Simulation summary

- corundum (aluminum oxide), C_Al, charge 0, spin 1/2, about C3 symmetry, nucleus: Al with 6 O at 1.76 to 2.19 Å, 2.95 Å from the atom with the most spin, mean of 3 alike: PBEsol on HSE06 geometries (remark: the isotropic part lacks core polarization) isotropic ²⁷Al hyperfine coupling a 11.3 MHz, axial ²⁷Al hyperfine coupling b (A∥ = a + 2b) 1.32 MHz
- amorphous HfO2 with a surface OH density of 6.7 nm⁻², intact adsorbed NH3, coverage 0.84 per nm²: r²SCAN on r²SCAN+rVV10 geometries (remark: one small patch, and a learned potential made the glass) shift of the vacuum level by the adsorbate (relative to the adsorbate-free surface) -0.35 eV
- alpha-silicon nitride in P31c, Pd_Si, on the 6c site with 4 N neighbours at a mean 1.74 Å: r²SCAN (remark: this charge state isn't settled) distance from the Pd atom to its nearest neighbour, N (charge 0) 1.92 Å, displacement of the Pd atom from the lattice site (charge 0) 0.30 Å, distance from the Pd atom to its nearest neighbour, N (charge -1) 1.98 Å, displacement of the Pd atom from the lattice site (charge -1) 0.36 Å, distance from the Pd atom to its nearest neighbour, N (charge -2) 2.04 Å, displacement of the Pd atom from the lattice site (charge -2) 0.35 Å
- dissociative attachment process e + MoH2F2 → H⁻ + MoHF2 in the gas phase: r²SCAN-D4//ωB97X-D3(BJ) (remark: not checked against measurements; a ground state's spin is unsure) thermochemical threshold energy at 0 K 1.97 eV
- As_2O≡Ga• near Al2O3 on cation-terminated In0.5Ga0.5As(001), 0.5 Å into the In0.5Ga0.5As from interface 1, the upper cation-terminated (001) face of In0.5Ga0.5As against Al2O3, total charge 0, reaction: Ga• + H2 → Ga-H + H: r²SCAN+rVV10 (remark: one path at one site in one model; the released atom ends up bonded, not free; not checked against measurements) forward barrier 0.89 eV
- two-atom system of uncharged Rb and Os in free space, lowest electronic state found, positive if the Os end is positive: scalar-relativistic r²SCAN dipole moment (0.8 Å apart) -0.31 D, dipole moment (0.9 Å apart) -0.77 D, dipole moment (1 Å apart) -0.58 D, dipole moment (1.1 Å apart) -0.12 D, dipole moment (1.2 Å apart) 0.07 D, dipole moment (1.3 Å apart) -0.02 D
- otherwise H-covered 4H-SiC(0001), reaction C2H2(g) → C2H2* (addition to dangling bonds; one C atom bonds to the bare site) at a bare Si atom, a neighbouring Si bears H, 0.98 nm² cell: r²SCAN+rVV10 C-Si distance at the transition state (a bond that the reaction forms) 2.85 Å, lower bound on the transition state's imaginary frequency 178 cm-1
- amorphous In-Ga-Zn oxide (In:Ga:Zn = 2:1:2), In atom (bonded to 6 O at 2.08 to 2.31 Å), defect-free, quenched sample 3: r²SCAN with semicore states (remark: such values missed their lab check, which had only other elements; a learned potential made the glass) quadrupole coupling C_Q of ¹¹⁵In 134 MHz
- α-quartz SiO2 in P3221, F on O's site next to interstitial F, in its lowest form at each charge: DD-r²SCAN (remark: not checked against measurements) lowest principal value of the elastic dipole (positive if it expands the crystal) (charge 0) 2.8 eV, middle principal value of the elastic dipole (positive if it expands the crystal) (charge 0) 7.9 eV, highest principal value of the elastic dipole (positive if it expands the crystal) (charge 0) 11.2 eV
- on Ru(0001), the step Ru(CH3C(CH)C(CH2)CH3)(a) → Ru(a) + CH3C(CH)C(CH2)CH3(a): harmonic transition-state theory on RPBE//rev-vdW-DF2 log10 of the forward rate constant in s⁻¹ (200 °C) 7.5, log10 of the forward rate constant in s⁻¹ (300 °C) 8.3, log10 of the forward rate constant in s⁻¹ (400 °C) 9.0, log10 of the backward rate constant in s⁻¹ (300 °C, per site at unit coverages) 7.0
- electron-attachment-induced fragmentation of vapor-phase SnH2(NH2) into SnH(NH2)⁻ and neutral H: B2GP-PLYP-D3(BJ)//ωB97X-D3(BJ) (remark: not checked against measurements) thermochemical threshold energy at 0 K 0.91 eV
- adsorbate-free anatase TiO2(101), etch step *TiF2 + HF(g) → *TiF2-F + H (on 1 O) (HF splitting its H-F bond; once the site has reacted with 2 HF), 1.16 nm² cell: transition-state theory on HSE06-D3(BJ)//r²SCAN+rVV10 (remark: not checked against measurements; a lower path may exist) log10 of the rate of crossing the barrier in s⁻¹ (from the gas at 1 Torr, per free site, 25 °C) 3.6, log10 of the rate of crossing the barrier in s⁻¹ (from the gas at 1 Torr, per free site, 250 °C) 3.0, log10 of the rate of crossing the barrier in s⁻¹ (from the gas at 1 Torr, per free site, 600 °C) 2.8, log10 of the rate constant of crossing the barrier in s⁻¹ (from the adsorbed state, 25 °C) 4.2, log10 of the rate constant of crossing the barrier in s⁻¹ (from the adsorbed state, 250 °C) 7.7, log10 of the rate constant of crossing the barrier in s⁻¹ (from the adsorbed state, 600 °C) 9.6
- Al7BN8 in Cm, Ge_Al, an ordered alloy, on the 4b site with 4 N neighbours at a mean 1.88 Å, in the growth that favours it most, with chemical potentials relative to the elements of 0 eV for Ge and -2.23 eV for Al: r²SCAN with HSE06 band edges (remark: the host itself is unstable; the chemical potentials are unsure; not checked against measurements) formation energy with Fermi level at valence band top (charge -2) 11.27 eV, formation energy with Fermi level at valence band top (charge -3) 17.06 eV
- *SiCl2OCH(CH3)2 → *CH3CH(CH3)O + *SiCl2 on the Si-terminated (111) facet of C54-TiSi2: harmonic transition-state theory on optB88-vdW//rev-vdW-DF2 (remark: the same calculation in rev-vdW-DF2 missed its lab check on barriers) log10 of the forward rate constant in s⁻¹ (200 °C) 6.1, log10 of the forward rate constant in s⁻¹ (300 °C) 7.4, log10 of the forward rate constant in s⁻¹ (400 °C) 8.3, log10 of the backward rate constant in s⁻¹ (300 °C, per site at unit coverages) 10.9
- reaction HNO(g) → NO(g) + H(g): B2GP-PLYP-D3(BJ)//ωB97X-D3(BJ) (remark: not checked against measurements) bond dissociation energy at 0 K 1.84 eV
- two-atom system of uncharged Rh and Cs in free space, lowest electronic state found, positive if the Cs end is positive: scalar-relativistic r²SCAN dipole moment (1.4 Å apart) -0.83 D, dipole moment (1.5 Å apart) -0.66 D, dipole moment (1.6 Å apart) -0.31 D, dipole moment (1.8 Å apart) 0.71 D, dipole moment (2 Å apart) 1.88 D, dipole moment (2.2 Å apart) 3.03 D